First-principles data

Task: estimate the r2SCAN+rVV10 result for CaHf2O5 (Cmcm) (+0.75% biaxial strain in the (001) plane).
Answer: calculated band gap 5.19 eV

Q: What does GW (G0W0 from PBE) give for arsenopyrite (FeAsS) (+6.75% [100]/[010] shear strain)?
A: The calculated band gap is 0.92 eV.
In the lab, unstrained FeAsS (P21/c) shows a band gap of 0.78 eV.

Q: What does PBEsol give for LuIn3O6 (Cm, no. 8) (cell parameters taken from GaIn3O6)?
A: The calculated band gap is 1.53 eV.

Q: What does PBE0@PBE give for Mg7ZnO8 (P2/m)?
A: The calculated band gap is 6.18 eV.

Q: What does PBE give for an atomically thin sheet of BiSbSeTe2 (biaxial strain ε∥ = +2%)?
A: The calculated band gap is 0.53 eV.

Task: estimate the rev-vdW-DF2 result for Mg2CuGeO4 (Cm, no. 8) (uniaxial strain ε = -0.75% along [001]).
Answer: calculated band gap 0.00 eV

Task: estimate the PBE result for cubic Ag2O (remark: doubtful: so small a gap may close between the k-points).
Answer: calculated band gap 0.05 eV
When it is measured, the band gap is 1.2 eV (300 K).

Q: What does PBE give for MgCdW2O6 (Pmn21)?
A: The calculated band gap is 0.00 eV.

Q: What does AM05 give for ordered Hf0.25Ti0.5Zr0.25N (P2/m, no. 10)?
A: The calculated band gap is 0.00 eV.

Task: estimate the PBE+SOC result for an atomically thin sheet of SnO (+2.25% in-plane uniaxial strain perpendicular to the shortest lattice vector).
Answer: calculated band gap 2.99 eV

Q: What does LDA give for HfMoO5 (I4mm, no. 107)?
A: The calculated band gap is 0.85 eV.

Task: estimate the PBE0@PBE result for SnSi3O8 (C2/m).
Answer: calculated band gap 6.39 eV

Q: What does HSE03 give for ordered SrZr0.5Ti0.5O3 (P4/mmm, no. 123)?
A: The calculated band gap is 3.10 eV.

Q: What does PBE+D3(BJ) give for KInSn (F-43m, no. 216)?
A: The calculated band gap is 0.00 eV.

Task: estimate the r2SCAN result for WVSeTe3 (P3m1, no. 156) ((0001) plane strained biaxially by +1.2%).
Answer: calculated band gap 0.00 eV

Task: estimate the optB88-vdW result for Rb2KAsF6 (Fm-3m) (on the lattice of Rb2KInF6).
Answer: calculated band gap 4.65 eV

Task: estimate the r2SCAN result for KGaF4 (I-4m2, no. 119).
Answer: calculated band gap 6.33 eV

Task: estimate the revPBE result for Pt3Pd (Cmmm, no. 65).
Answer: calculated band gap 0.00 eV

Task: estimate the LDA result for GeSi5 (I-4m2) (at 1 GPa).
Answer: calculated band gap 0.47 eV

Q: What does SCAN give for TaS (P63/mmc, no. 194)?
A: The calculated band gap is 0.00 eV.

Q: What does GW (G0W0 from PBE) give for Hf3S4Se2 (P-3m1) (+2% biaxial strain in the (0001) plane)?
A: The calculated band gap is 1.19 eV.

Task: estimate the LDA result for ordered MoS0.25Se1.75 (Cm, no. 8).
Answer: calculated band gap 0.67 eV

Task: estimate the PBEsol result for smithsonite (ZnCO3) (uniaxially strained by +1.5% along [1-100], zero transverse strain).
Answer: calculated band gap 3.59 eV

Task: estimate the GW (G0W0 from LDA) result for CsCl-type RbCl (uniaxial strain ε = +2.4% along [110]).
Answer: calculated band gap 7.71 eV
Experimentally, unstrained RbCl (NaCl type, Fm-3m) has a band gap of 8.2 eV.